Simulation summary

MoCrSb₄ [P2/m, No. 10]
functional: GGA-PBEsol
average nearest-neighbor distance at the 6-coordinate Sb site: 2.913 Å

TaSbO5 [Pm]
functional: GGA-PBEsol
average nearest-neighbor distance at the 6-coordinate Sb site: 1.980 Å

SbBr₃ [C2/m, No. 12]
functional: PBE+D3(BJ)
average nearest-neighbor distance at the 6-coordinate Sb site: 2.829 Å

Ta₃SbN₄O₄ [Cm, No. 8]
functional: r²SCAN
average nearest-neighbor distance at the 6-coordinate Sb site: 2.033 Å

ordered Ta₀.₅Nb₀.₅Sb [Cm, No. 8]
functional: r²SCAN
average nearest-neighbor distance at the 6-coordinate Sb site: 2.803 Å

Sc₅Al₂Sb₇ [C2/m, No. 12]
functional: r²SCAN
average nearest-neighbor distance at the 6-coordinate Sb site: 2.935 Å